{"compound": "CaHfIrO6", "space_group": "P-31c", "method": "r2SCAN", "ratio of bulk modulus to shear modulus": 2.10, "longitudinal speed of sound [km s⁻¹]": 4.99, "v_t [km s⁻¹]": 2.69, "mean sound speed [km s⁻¹]": 3.01, "Debye temperature θ_D [K]": 377, "amorphous limit of the lattice thermal conductivity [W m⁻¹ K⁻¹]": 1.0}
{"compound": "YbPdAl2", "space_group": "Cmcm", "method": "r2SCAN", "remark": "metallic, and in good metals electrons carry most of the heat", "ratio of bulk modulus to shear modulus": 2.03, "longitudinal speed of sound [km s⁻¹]": 4.19, "v_t [km s⁻¹]": 2.28, "mean sound speed [km s⁻¹]": 2.55, "Debye temperature θ_D [K]": 284, "amorphous limit of the lattice thermal conductivity [W m⁻¹ K⁻¹]": 0.68}
{"compound": "AgCuGe2Te4", "space_group": "Fmm2", "method": "r²SCAN+rVV10", "remark": "metallic, and in good metals electrons carry most of the heat", "ratio of bulk modulus to shear modulus": 2.49, "longitudinal speed of sound [km s⁻¹]": 3.16, "v_t [km s⁻¹]": 1.62, "mean sound speed [km s⁻¹]": 1.81, "Debye temperature θ_D [K]": 177, "amorphous limit of the lattice thermal conductivity [W m⁻¹ K⁻¹]": 0.38}
{"compound": "KLiO", "space_group": "Cmce", "method": "r2SCAN", "ratio of bulk modulus to shear modulus": 2.68, "longitudinal speed of sound [km s⁻¹]": 5.02, "v_t [km s⁻¹]": 2.51, "mean sound speed [km s⁻¹]": 2.81, "Debye temperature θ_D [K]": 343, "amorphous limit of the lattice thermal conductivity [W m⁻¹ K⁻¹]": 0.94}
{"compound": "Ca6Zn2N", "space_group": "Fm-3m", "method": "r2SCAN", "remark": "metallic, and in good metals electrons carry most of the heat", "ratio of bulk modulus to shear modulus": 1.87, "longitudinal speed of sound [km s⁻¹]": 4.59, "v_t [km s⁻¹]": 2.56, "mean sound speed [km s⁻¹]": 2.85, "Debye temperature θ_D [K]": 282, "amorphous limit of the lattice thermal conductivity [W m⁻¹ K⁻¹]": 0.60}
{"compound": "BAsO3", "space_group": "P21/c", "method": "r²SCAN+rVV10", "ratio of bulk modulus to shear modulus": 1.49, "longitudinal speed of sound [km s⁻¹]": 3.69, "v_t [km s⁻¹]": 2.20, "mean sound speed [km s⁻¹]": 2.43, "Debye temperature θ_D [K]": 312, "amorphous limit of the lattice thermal conductivity [W m⁻¹ K⁻¹]": 0.84}
{"compound": "K2S2O7", "space_group": "C2/c", "method": "r2SCAN", "ratio of bulk modulus to shear modulus": 2.12, "longitudinal speed of sound [km s⁻¹]": 4.12, "v_t [km s⁻¹]": 2.22, "mean sound speed [km s⁻¹]": 2.48, "Debye temperature θ_D [K]": 300, "amorphous limit of the lattice thermal conductivity [W m⁻¹ K⁻¹]": 0.79}
{"compound": "Na3Mn(CO3)(PO4)", "space_group": "P2_1/m", "method": "r²SCAN+U", "ratio of bulk modulus to shear modulus": 3.17, "longitudinal speed of sound [km s⁻¹]": 5.59, "v_t [km s⁻¹]": 2.63, "mean sound speed [km s⁻¹]": 2.96, "Debye temperature θ_D [K]": 387, "amorphous limit of the lattice thermal conductivity [W m⁻¹ K⁻¹]": 1.2}
{"compound": "ordered YSb0.2As0.8", "space_group": "I4/m", "method": "r²SCAN+rVV10", "remark": "metallic, and in good metals electrons carry most of the heat", "ratio of bulk modulus to shear modulus": 1.48, "longitudinal speed of sound [km s⁻¹]": 5.16, "v_t [km s⁻¹]": 3.08, "mean sound speed [km s⁻¹]": 3.41, "Debye temperature θ_D [K]": 345, "amorphous limit of the lattice thermal conductivity [W m⁻¹ K⁻¹]": 0.73}
{"compound": "FePd2Au3", "space_group": "P-1", "method": "r2SCAN", "remark": "metallic, and in good metals electrons carry most of the heat", "ratio of bulk modulus to shear modulus": 4.18, "longitudinal speed of sound [km s⁻¹]": 3.80, "v_t [km s⁻¹]": 1.62, "mean sound speed [km s⁻¹]": 1.83, "Debye temperature θ_D [K]": 217, "amorphous limit of the lattice thermal conductivity [W m⁻¹ K⁻¹]": 0.62}
{"compound": "K2UBr5", "space_group": "Pnma", "method": "r²SCAN+U", "ratio of bulk modulus to shear modulus": 1.76, "longitudinal speed of sound [km s⁻¹]": 2.64, "v_t [km s⁻¹]": 1.50, "mean sound speed [km s⁻¹]": 1.67, "Debye temperature θ_D [K]": 155, "amorphous limit of the lattice thermal conductivity [W m⁻¹ K⁻¹]": 0.31}
{"compound": "VSb2Se4", "space_group": "C2/m", "method": "r²SCAN+rVV10", "ratio of bulk modulus to shear modulus": 2.35, "longitudinal speed of sound [km s⁻¹]": 2.78, "v_t [km s⁻¹]": 1.45, "mean sound speed [km s⁻¹]": 1.62, "Debye temperature θ_D [K]": 163, "amorphous limit of the lattice thermal conductivity [W m⁻¹ K⁻¹]": 0.36}
{"compound": "La2NiAs2", "space_group": "P6_3/mmc", "method": "r2SCAN", "remark": "metallic, and in good metals electrons carry most of the heat", "ratio of bulk modulus to shear modulus": 2.00, "longitudinal speed of sound [km s⁻¹]": 4.66, "v_t [km s⁻¹]": 2.56, "mean sound speed [km s⁻¹]": 2.85, "Debye temperature θ_D [K]": 294, "amorphous limit of the lattice thermal conductivity [W m⁻¹ K⁻¹]": 0.65}
{"compound": "SrIrO3", "space_group": "Cmcm", "method": "r2SCAN", "ratio of bulk modulus to shear modulus": 2.05, "longitudinal speed of sound [km s⁻¹]": 5.67, "v_t [km s⁻¹]": 3.08, "mean sound speed [km s⁻¹]": 3.44, "Debye temperature θ_D [K]": 443, "amorphous limit of the lattice thermal conductivity [W m⁻¹ K⁻¹]": 1.2}
{"compound": "ErRhGa", "space_group": "Pnma", "method": "r2SCAN", "remark": "metallic, and in good metals electrons carry most of the heat", "ratio of bulk modulus to shear modulus": 3.84, "longitudinal speed of sound [km s⁻¹]": 4.03, "v_t [km s⁻¹]": 1.77, "mean sound speed [km s⁻¹]": 2.00, "Debye temperature θ_D [K]": 226, "amorphous limit of the lattice thermal conductivity [W m⁻¹ K⁻¹]": 0.61}
{"compound": "Ti2Cr3Mn", "space_group": "R-3m", "method": "r2SCAN", "remark": "metallic, and in good metals electrons carry most of the heat", "ratio of bulk modulus to shear modulus": 2.28, "longitudinal speed of sound [km s⁻¹]": 6.81, "v_t [km s⁻¹]": 3.59, "mean sound speed [km s⁻¹]": 4.01, "Debye temperature θ_D [K]": 506, "amorphous limit of the lattice thermal conductivity [W m⁻¹ K⁻¹]": 1.4}
{"compound": "Zr3InCN", "space_group": "P-3m1", "method": "r2SCAN", "remark": "metallic, and in good metals electrons carry most of the heat", "ratio of bulk modulus to shear modulus": 1.62, "longitudinal speed of sound [km s⁻¹]": 6.30, "v_t [km s⁻¹]": 3.67, "mean sound speed [km s⁻¹]": 4.07, "Debye temperature θ_D [K]": 480, "amorphous limit of the lattice thermal conductivity [W m⁻¹ K⁻¹]": 1.2}
{"compound": "Sc3CoNi", "space_group": "Pmmn", "method": "r2SCAN", "remark": "metallic, and in good metals electrons carry most of the heat", "ratio of bulk modulus to shear modulus": 2.86, "longitudinal speed of sound [km s⁻¹]": 5.31, "v_t [km s⁻¹]": 2.59, "mean sound speed [km s⁻¹]": 2.91, "Debye temperature θ_D [K]": 333, "amorphous limit of the lattice thermal conductivity [W m⁻¹ K⁻¹]": 0.86}
{"compound": "Y2Ag3BiSe6", "space_group": "C2/m", "method": "r2SCAN", "ratio of bulk modulus to shear modulus": 3.43, "longitudinal speed of sound [km s⁻¹]": 3.55, "v_t [km s⁻¹]": 1.63, "mean sound speed [km s⁻¹]": 1.83, "Debye temperature θ_D [K]": 188, "amorphous limit of the lattice thermal conductivity [W m⁻¹ K⁻¹]": 0.45}
{"compound": "MnAgZn3", "space_group": "Cmcm", "method": "r2SCAN", "remark": "metallic, and in good metals electrons carry most of the heat", "ratio of bulk modulus to shear modulus": 1.87, "longitudinal speed of sound [km s⁻¹]": 4.61, "v_t [km s⁻¹]": 2.58, "mean sound speed [km s⁻¹]": 2.87, "Debye temperature θ_D [K]": 348, "amorphous limit of the lattice thermal conductivity [W m⁻¹ K⁻¹]": 0.90}
{"compound": "Ba2MgP2", "space_group": "Ibam", "method": "r²SCAN+rVV10", "ratio of bulk modulus to shear modulus": 2.29, "longitudinal speed of sound [km s⁻¹]": 4.21, "v_t [km s⁻¹]": 2.21, "mean sound speed [km s⁻¹]": 2.47, "Debye temperature θ_D [K]": 238, "amorphous limit of the lattice thermal conductivity [W m⁻¹ K⁻¹]": 0.50}
{"compound": "CrNi5Sb", "space_group": "P4/mmm", "method": "r2SCAN", "remark": "metallic, and in good metals electrons carry most of the heat", "ratio of bulk modulus to shear modulus": 2.43, "longitudinal speed of sound [km s⁻¹]": 5.50, "v_t [km s⁻¹]": 2.83, "mean sound speed [km s⁻¹]": 3.17, "Debye temperature θ_D [K]": 403, "amorphous limit of the lattice thermal conductivity [W m⁻¹ K⁻¹]": 1.1}
{"compound": "La2Sc2Si2C", "space_group": "I4/mmm", "method": "r2SCAN", "remark": "metallic, and in good metals electrons carry most of the heat", "ratio of bulk modulus to shear modulus": 1.43, "longitudinal speed of sound [km s⁻¹]": 5.65, "v_t [km s⁻¹]": 3.40, "mean sound speed [km s⁻¹]": 3.76, "Debye temperature θ_D [K]": 395, "amorphous limit of the lattice thermal conductivity [W m⁻¹ K⁻¹]": 0.86}
{"compound": "TiFeNi6", "space_group": "P4/mmm", "method": "r2SCAN", "remark": "metallic, and in good metals electrons carry most of the heat", "ratio of bulk modulus to shear modulus": 2.04, "longitudinal speed of sound [km s⁻¹]": 6.43, "v_t [km s⁻¹]": 3.50, "mean sound speed [km s⁻¹]": 3.90, "Debye temperature θ_D [K]": 520, "amorphous limit of the lattice thermal conductivity [W m⁻¹ K⁻¹]": 1.5}